[r²SCAN-D4//ωB97X-D3(BJ)] polar dissociation of an isolated AlCl(AsH3) molecule to AlCl⁻ and AsH3⁺ by electron impact (remark: not checked against measurements): thermochemical onset at 0 K = 9.49 eV
[CCSD(T)//ωB97X-D3(BJ)] gas-phase ion-pair formation e⁻ + Al(tBu)Cl2 → AlCl2⁻ + tBu⁺ + e⁻ (remark: not checked against measurements): thermochemical onset at 0 K = 7.53 eV
[B2GP-PLYP-D3(BJ)//ωB97X-D3(BJ)] gas-phase dissociative electron attachment e⁻ + InMe2(SMe) → InMe2 + SMe⁻ (remark: not checked against measurements): thermochemical onset at 0 K = 1.40 eV
[ωB97M-V//ωB97X-D3(BJ)] gas-phase dissociative electron attachment e⁻ + GeMe(NH2)3 → Ge(NH2)3⁻ + CH3 (remark: not checked against measurements): thermochemical onset at 0 K = 1.79 eV
[PBE0-D3(BJ)//ωB97X-D3(BJ)] gas-phase dissociative ionization e⁻ + PtMe(cod) → Pt(cod) + CH3⁺ + 2 e⁻, cod: 1,5-cyclooctadiene (remark: not checked against measurements): thermochemical onset at 0 K = 12.70 eV
[ωB97M-V//ωB97X-D3(BJ)] gas-phase dissociative electron attachment e⁻ + Ti(allyl)Cl3 → Ti(allyl)Cl2 + Cl⁻ (remark: not checked against measurements): thermochemical onset at 0 K = -0.25 eV
[CCSD(T)//ωB97X-D3(BJ)] dissociative (e,2e) ionization of gas-phase AlCl(NH2)2 to NH2⁺ and neutral AlCl(NH2) (remark: not checked against measurements): thermochemical onset at 0 K = 15.72 eV
[B2GP-PLYP-D3(BJ)//ωB97X-D3(BJ)] gas-phase DEA reaction SeOF + e⁻ → SeF + O⁻ (remark: not checked against measurements): thermochemical onset at 0 K = 2.92 eV
[B2GP-PLYP-D3(BJ)//ωB97X-D3(BJ)] the gas-phase dissociative electron attachment e⁻ + MoOCl3 → MoCl3⁻ + O (remark: not checked against measurements): thermochemical onset at 0 K = 3.95 eV
[PBE0-D3(BJ)//ωB97X-D3(BJ)] gas-phase dissociative ionization e⁻ + Ru(acac)2(CO)2 → Ru(acac)(CO)2 + acac⁺ (rearranged) + 2 e⁻, acac: acetylacetonato (remark: not checked against measurements): thermochemical onset at 0 K = 11.42 eV
[CCSD(T)//ωB97X-D3(BJ)] the gas-phase dissociative electron attachment e⁻ + GeH3(NH2) → GeH3⁻ + NH2 (remark: not checked against measurements): thermochemical onset at 0 K = 1.95 eV
[B2GP-PLYP-D3(BJ)//ωB97X-D3(BJ)] gas-phase ion-pair formation e⁻ + PHEt → PH⁻ + C2H5⁺ + e⁻ (remark: not checked against measurements): thermochemical onset at 0 K = 9.88 eV
[ωB97M-V//ωB97X-D3(BJ)] gas-phase dissociative ionization e⁻ + SnMe(OH)3 → Sn(OH)3 + CH3⁺ + 2 e⁻ (remark: not checked against measurements): thermochemical onset at 0 K = 12.68 eV
[B2GP-PLYP-D3(BJ)//ωB97X-D3(BJ)] the gas-phase dissociative ionization e⁻ + ZnEt(nPr) → Zn(nPr) + C2H5⁺ + 2 e⁻ (remark: not checked against measurements): thermochemical onset at 0 K = 10.82 eV
[B2GP-PLYP-D3(BJ)//ωB97X-D3(BJ)] the gas-phase dissociative ionization e⁻ + GeMe(NH2)3 → Ge(NH2)3 + CH3⁺ + 2 e⁻ (remark: not checked against measurements): thermochemical onset at 0 K = 13.07 eV
[PBE0-D3(BJ)//ωB97X-D3(BJ)] gas-phase dissociative ionization e⁻ + SiMe2I2 → SiMeI2⁺ + CH3 + 2 e⁻ (remark: not checked against measurements): thermochemical onset at 0 K = 10.64 eV